Calculated properties

YMoN2 (Pnma) was studied in DFT-r2SCAN, where its mean atomic volume equals 12 Å3/atom.
Within rev-vdW-DF2, LiAlSnS4 (#74) is found to have a mean atomic volume of 20 Å3/atom.
Within DFT-r2SCAN, Ho2Al2Ge3 (#12) is found to have a mean atomic volume of 21 Å3/atom.
Within DFT-HSE06, K2PtAs2 (#63) is found to have a mean atomic volume of 29 Å3/atom.
Hf3CS3 (#160) was studied in DFT-r2SCAN, where its mean atomic volume equals 18 Å3/atom.
CdAlSbSe (#160) was studied in r²SCANh, where its mean atomic volume equals 29 Å3/atom.
Within r²SCAN+U, BaCrTeO6 (#5) is found to have a mean atomic volume of 15 Å3/atom.
Within r²SCAN+D4, HfSe5 (#63) is found to have a mean atomic volume of 26 Å3/atom.
Hf3ZrN (#12) was studied in DFT-r2SCAN, where its mean atomic volume equals 19 Å3/atom.
IrSb (#194) was studied in DFT-PBEsol, where its mean atomic volume equals 19 Å3/atom.
TlSnI3 (#63) was studied in DFT-HSE06, where its mean atomic volume equals 42 Å3/atom.
PdAg2 (#12) was studied in r²SCAN+rVV10, where its mean atomic volume equals 16 Å3/atom.